Computed values

RPBE//r2SCAN+rVV10 predicts that the reaction MoOCl3* + H2 → MoHOCl2* + HCl on TiN(111) with a full layer of O in the places of the next N, and H on one O in three, carrying the product of O-H* + MoOCl4 → O-MoOCl3* + HCl (supercell area of 0.93 nm²) (remark: not checked against measurements; the precursor's own reaction is doubtful; the reference surface relaxed to a lower form) has a TS energy relative to separated reactants of 1.19 eV, an energy of the adsorbed products relative to the separated reactants of 0.57 eV, an overall energy change of reaction from isolated reactants to isolated products of 0.64 eV and an energy required to desorb the gaseous product of 0.07 eV.
ωB97M-V//r2SCAN+rVV10 predicts that the reaction [C6H5N]H* + Ru(EtCp)2 → [C6H5N]Ru(EtCp)* + EtCpH (Ru(EtCp)2 = bis(ethylcyclopentadienyl)ruthenium) at a full inhibitor layer of aniline (bound by aniline → C6H6N* + H*; 1.7 per nm²) on bare a-HfO2 (supercell area of 1.19 nm²) (remark: not checked against measurements; one patch of a glass that a learned potential made) has a TS energy relative to separated reactants of 2.76 eV, an energy of the adsorbed products relative to the separated reactants of 1.68 eV and an overall energy change of reaction from isolated reactants to isolated products of 2.30 eV.
rev-vdW-DF2//r2SCAN+rVV10 predicts that the reaction HfCl4 → HfCl3* + Cl* at a full inhibitor layer of octylphosphonic acid (bound by OctPO3H2 → PC8H18O3* + ½ H2; 5.7 per nm²) on pristine Ru(0001) (supercell area of 1.57 nm²) (remark: not checked against measurements; from a constrained structure, not a true saddle; includes a rearrangement of the surface) has a TS energy relative to separated reactants of 3.36 eV, an activation energy Ea referenced to the adsorbed state of 3.68 eV and a ΔETS, inhibited minus uninhibited surface, each at its best site of 5.68 eV.
optB88-vdW//r2SCAN+rVV10 gives the reaction MoO2Cl2 → MoO2Cl* + Cl* at a full inhibitor layer of aniline (bound by aniline → C6H6N* + ½ H2; 3.7 per nm²) on bare Cu(110) (1.08 nm² cell) (remark: not checked against measurements; an inhibitor lifts off the surface, over an unknown barrier; includes a rearrangement of the surface; the inhibitors move aside, over an unknown barrier; the top may be a constrained point on the way into the layer) a TS energy relative to separated reactants of 0.85 eV.
r2SCAN+rVV10 predicts that the reaction [C4H9S]* + Ru(EtCp)2 → EtCp* + [C4H9S]Ru(EtCp) (Ru(EtCp)2 = bis(ethylcyclopentadienyl)ruthenium) at a full inhibitor layer of butanethiol (bound by BuSH → C4H9S* + H*; 0.7 per nm²) on dried amorphous SiO2, with strained, exposed Si and 1.4 free OH per nm² (1.45 nm² cell) (remark: not checked against measurements; from a constrained structure, not a true saddle; one patch of a glass that a learned potential made; the slab has a lower form) has a TS energy relative to separated reactants of 2.16 eV and an activation energy Ea referenced to the adsorbed state of 3.14 eV.
optB88-vdW//r2SCAN+rVV10 gives the reaction SiH3(NiPr2) → SiH2(NiPr2)* + H* (SiH3(NiPr2) = (diisopropylamino)silane) at a full inhibitor layer of butanethiol (bound by BuSH → C4H9S* + ½ H2; 6.1 per nm²) on pristine W(110) (supercell area of 1.48 nm²) (remark: not checked against measurements; from a constrained structure, not a true saddle) a TS energy relative to separated reactants of 5.48 eV and an activation energy Ea referenced to the adsorbed state of 6.01 eV.